First-principles data

AlN, Pb incorporated on the Al sublattice (PbAl), q = -1
functional: HSE
on-site force constant of Pb along the softest direction: 15.9 eV/Å²
Pb self-force constant in the principal direction of intermediate stiffness: 15.9 eV/Å²
largest eigenvalue of the on-site force-constant matrix of Pb: 16.0 eV/Å²